{"formula": "Ta4WCr", "sg": "P4/mmm", "xc": "SevenNet-l3i5 (machine-learned potential)", "remark": "without LO-TO splitting", "maximum zone-center phonon frequency (no LO-TO splitting) [1/cm]": 241}
{"formula": "Ag₂Cu₃In", "sg": "Cm, monoclinic", "xc": "DFT-PBEsol", "remark": "without LO-TO splitting", "maximum zone-center phonon frequency (no LO-TO splitting) [1/cm]": 210}
{"formula": "Zr₂TaFe", "sg": "P4mm, tetragonal", "xc": "PET-OMat-S (machine-learned potential)", "remark": "without LO-TO splitting", "maximum zone-center phonon frequency (no LO-TO splitting) [1/cm]": 190}
{"formula": "Sc₂CF₂", "sg": "P3̄m1, trigonal", "xc": "vdW-DF3-opt1", "remark": "without LO-TO splitting", "maximum zone-center phonon frequency (no LO-TO splitting) [1/cm]": 656}
{"formula": "PdNi₂Au₃Sn₆", "sg": "P3̄m1, trigonal", "xc": "DFT-PBEsol", "remark": "without LO-TO splitting", "maximum zone-center phonon frequency (no LO-TO splitting) [1/cm]": 224}
{"formula": "Zr₂Sn₃S₇Se₃", "sg": "Cm, monoclinic", "xc": "MACE-MPA-0+D3(BJ) (machine-learned potential)", "remark": "without LO-TO splitting", "maximum zone-center phonon frequency (no LO-TO splitting) [1/cm]": 310}
{"formula": "Sr₂CaAu₂", "sg": "P4/mbm, tetragonal", "xc": "DFT-PBEsol", "remark": "without LO-TO splitting", "maximum zone-center phonon frequency (no LO-TO splitting) [1/cm]": 168}
{"formula": "Ca₂Ir₂In", "sg": "P4/mbm, tetragonal", "xc": "PET-OMAD-S (machine-learned potential)", "remark": "without LO-TO splitting", "maximum zone-center phonon frequency (no LO-TO splitting) [1/cm]": 256}
{"formula": "FeCo₄Ni₂", "sg": "R3m, rhombohedral", "xc": "DFT-PBEsol", "remark": "without LO-TO splitting", "maximum zone-center phonon frequency (no LO-TO splitting) [1/cm]": 300}
{"formula": "Tl₂GeF₆", "sg": "Fm3̄m, cubic", "xc": "DFT-PBEsol", "remark": "without LO-TO splitting", "maximum zone-center phonon frequency (no LO-TO splitting) [1/cm]": 571}
{"formula": "Pt3Ni4", "sg": "R3m", "xc": "PET-OMat-S (machine-learned potential)", "remark": "without LO-TO splitting", "maximum zone-center phonon frequency (no LO-TO splitting) [1/cm]": 273}
{"formula": "SrCoSi", "sg": "P4/nmm, tetragonal", "xc": "DFT-PBEsol", "remark": "without LO-TO splitting", "maximum zone-center phonon frequency (no LO-TO splitting) [1/cm]": 399}